Q: What does LDA give for Zr<sub>3</sub>S<sub>5</sub>Te (P31m)?
A: The hole mass (harmonic mean over directions) is 0.354 m_e.

Task: estimate the LDA result for SrYLuF8 (C2) (remark: doubtful).
Answer: hole mass (harmonic mean over directions) 4.130 m_e

Q: What does vdW-DF-cx give for CuP<sub>2</sub>BiSe<sub>6</sub> (R-3)?
A: The hole mass (harmonic mean over directions) is 1.001 m_e.

Task: estimate the PBEsol result for Rb<sub>2</sub>ZrBr<sub>5</sub>Cl (I4mm) (remark: doubtful).
Answer: hole mass (harmonic mean over directions) 1.119 m_e

Task: estimate the rev-vdW-DF2 result for Lu<sub>6</sub>TeO<sub>12</sub> (R-3).
Answer: hole mass (harmonic mean over directions) 2.107 m_e

Task: estimate the LDA result for GeBi<sub>2</sub>S<sub>4</sub> (R-3m) (remark: doubtful).
Answer: hole mass (harmonic mean over directions) 0.403 m_e

Q: What does r2SCAN+rVV10 give for Sc<sub>7</sub>Ga<sub>5</sub>Ge<sub>6</sub>O<sub>30</sub> (P1) (remark: doubtful)?
A: The hole mass (harmonic mean over directions) is 3.028 m_e.

Q: What does HSE06 give for γ-magnesium orthogermanate?
A: The hole mass (harmonic mean over directions) is 0.933 m_e.

Q: What does MGGAC give for BeHg3S4 (P-43m)?
A: The hole mass (harmonic mean over directions) is 0.927 m_e.

Task: estimate the WC result for Bi<sub>4</sub>Se<sub>4</sub>ICl<sub>3</sub> (Pm).
Answer: hole mass (harmonic mean over directions) 1.737 m_e

Q: What does PBEsol give for Mg2SeTe (R-3m)?
A: The hole mass (harmonic mean over directions) is 0.299 m_e, the shear modulus (Hill average) is 37.58 GPa, the Young's modulus (Hill average) is 92.40 GPa, the elastic constant C11 is 106.0 GPa and the elastic constant C12 is 31.50 GPa.

Task: estimate the LAK result for a sheet of SnBiSbTe<sub>4</sub> (P2/m) (1 layer).
Answer: hole mass (harmonic mean over directions) 0.157 m_e

Q: What does LDA give for a sheet of AgPbI<sub>3</sub> (Cmc2<sub>1</sub>) (2 layers)?
A: The hole mass (harmonic mean over directions) is 1.253 m_e.

Q: What does LDA give for GaAl<sub>2</sub>As<sub>3</sub> (Cmc2<sub>1</sub>)?
A: The hole mass (harmonic mean over directions) is 0.216 m_e.

Task: estimate the PBEsol+D3 result for rubidium tin trichloride (P2<sub>1</sub>/m) (remark: doubtful).
Answer: hole mass (harmonic mean over directions) 0.974 m_e

Q: What does rVV10 give for HfTiSnS6 (R3, rhombohedral) (remark: doubtful: the gap is so narrow that the bands may be inverted)?
A: The hole mass (harmonic mean over directions) is 0.757 m_e.

Task: estimate the TM result for InSeO3F (P21/m, monoclinic).
Answer: hole mass (harmonic mean over directions) 1.560 m_e

Task: estimate the r2SCAN result for Ga2Al2TeSe5 (P1) (remark: doubtful).
Answer: hole mass (harmonic mean over directions) 0.500 m_e

Q: What does r2SCAN give for InAl3P3Sb (Pm)?
A: The hole mass (harmonic mean over directions) is 0.260 m_e, the shear modulus (Hill average) is 40.63 GPa, the Young's modulus (Hill average) is 102.9 GPa, the Poisson's ratio (Hill average) is 0.266, the Vickers hardness (empirical estimate) is 6.136 GPa and the longitudinal speed of sound in a polycrystal is 5.964 km/s.

Task: estimate the PBEsol result for Rb<sub>2</sub>AgRhCl<sub>6</sub> (P-3m1).
Answer: hole mass (harmonic mean over directions) 2.173 m_e, shear modulus (Hill average) 5.22 GPa, Young's modulus (Hill average) 13.73 GPa, elastic constant C11 26.60 GPa and elastic constant C12 8.70 GPa

Task: estimate the r2SCAN result for Bi<sub>4</sub>SnSiO<sub>10</sub> (Cm).
Answer: hole mass (harmonic mean over directions) 1.492 m_e and median energy of the optical transitions 7.221 eV

Q: What does vdW-DF2 give for In<sub>2</sub>GeTe<sub>6</sub> (C2/c)?
A: The hole mass (harmonic mean over directions) is 0.743 m_e.

Q: What does r2SCAN give for BiSbSe<sub>3</sub> (Cm)?
A: The hole mass (harmonic mean over directions) is 0.718 m_e.

Task: estimate the revTPSS result for ordered AlP<sub>0.75</sub>As<sub>0.25</sub> (P3m1).
Answer: hole mass (harmonic mean over directions) 0.388 m_e